Crystal, Space group, System, Method, Remark, Result
Ruddlesden-Popper Ba2SnO4, I4/mmm, +1.5% biaxial strain in the (110) plane, rigid-ion Morse (force field), -, strain energy 4.748 meV per atom; ⟨σ∥⟩ (tension positive) 3.003 GPa
PdAg5Sn2, #25, +2% equibiaxial strain in (100), MACE-MPA-0 (machine-learned potential), -, strain energy 4.220 meV per atom; ⟨σ∥⟩ (tension positive) 1.725 GPa
ordered PdGe0.5Si0.5, #11, +2.4% equibiaxial strain in (001), PET-OMat-S (machine-learned potential), -, strain energy 9.312 meV per atom; ⟨σ∥⟩ (tension positive) 3.770 GPa
CdHgSTe, P3m1, "+2% biaxial strain in the (0001) plane, other dimensions held", r2SCAN+rVV10, -, strain energy 7.103 meV per atom; ⟨σ∥⟩ (tension positive) 1.937 GPa
NaLiTa2O6, #146, uniaxial [0001] strain of -1.5%, MACE-MPA-0 (machine-learned potential), -, strain energy 1.463 meV per atom; uniaxial stress (tension positive) -2.658 GPa
AgCd2AlS4, #31, +1% equibiaxial strain in (001), DFT-PBEsol, -, strain energy 1.259 meV per atom; ⟨σ∥⟩ (tension positive) 0.995 GPa
Al4P2AsSb, Pmm2, -3% biaxial strain in the (010) plane, PBE+D3(BJ), -, strain energy 19.30 meV per atom; ⟨σ∥⟩ (tension positive) -4.568 GPa
ordered GeAs0.5P0.5, -, "two-dimensional crystal, biaxial strain ε∥ = +3%", DFT-PBE, -, "strain energy 15.51 meV per atom; average in-plane stress σ2D (+ tensile, − compressive) 2.309 N/m"
La2YLuO6, #156, "-2.25% equibiaxial strain in (0001), other strain components zero", DFT-PBE, -, strain energy 17.03 meV per atom; ⟨σ∥⟩ (tension positive) -8.539 GPa
Ta2NbN3, #155, -1.6% equibiaxial strain in (10-10), DFT-PBEsol, -, strain energy 14.19 meV per atom; ⟨σ∥⟩ (tension positive) -13.37 GPa
rutile tungsten dioxide, -, -1.2% equibiaxial strain in (001), PET-OMAD-S (machine-learned potential), -, strain energy 5.663 meV per atom; ⟨σ∥⟩ (tension positive) -6.809 GPa
B6N5P, #8, -0.8% equibiaxial strain in (001), rev-vdW-DF2, doubtful, strain energy 2.197 meV per atom
indium arsenide (InAs), -, uniaxial [111] strain of -1.5%, DFT-PBEsol, -, strain energy 1.616 meV per atom; uniaxial stress (tension positive) -1.264 GPa
HgZn3S3Te, #8, "under uniaxial strain of +1.5% in the [001] direction, other dimensions fixed", DFT-r2SCAN, -, strain energy 1.304 meV per atom; uniaxial stress (tension positive) 1.196 GPa
InAlO3, #146, +1.5% equibiaxial strain in (0001), DFT-PBEsol, -, strain energy 6.247 meV per atom; ⟨σ∥⟩ (tension positive) 6.353 GPa
ordered Ge0.5Si0.5O2, #4, -1.5% equibiaxial strain in (001), PET-OMat-S+D3(BJ) (machine-learned potential), -, strain energy 1.164 meV per atom; ⟨σ∥⟩ (tension positive) -0.892 GPa
β-lithium aluminide, #227, uniaxial [001] strain of +3%, PET-OMAD-S (machine-learned potential), -, strain energy 1.719 meV per atom; uniaxial stress (tension positive) 1.131 GPa
RbAu5, #191, strained +3.6% in shear between [1-100] and [11-20], PET-OMAD-S (machine-learned potential), -, strain energy 2.536 meV per atom; τ 1.058 GPa
Sr2ZrO4, #55, -1% equibiaxial strain in (010), DFT-PBE, -, strain energy 1.919 meV per atom; ⟨σ∥⟩ (tension positive) -1.880 GPa
Hg2OI, C2/c, +0.8% uniaxial strain along [100], DFT (LDA), -, strain energy 0.292 meV per atom; uniaxial stress (tension positive) 0.493 GPa
ordered In0.5Ga1.5O3, #146, "+3% equibiaxial strain in (0001), other strain components zero", PET-OMAD-S+D3(BJ) (machine-learned potential), -, strain energy 27.80 meV per atom; ⟨σ∥⟩ (tension positive) 13.53 GPa
Mo2SSe3, -, "sheet, -0.75% biaxial strain in its plane", Stillinger-Weber (force field), -, "strain energy 1.439 meV per atom; average in-plane stress σ2D (+ tensile, − compressive) -1.017 N/m"
ordered Sn0.5Ge0.5Se, #166, strained +3.6% in shear between [11-20] and [1-100], PET-OMat-S (machine-learned potential), -, strain energy 3.010 meV per atom; τ 1.067 GPa
ordered Si0.5Sn0.5, #44, +1.2% equibiaxial strain in (001), PW91, -, strain energy 2.396 meV per atom; ⟨σ∥⟩ (tension positive) 1.119 GPa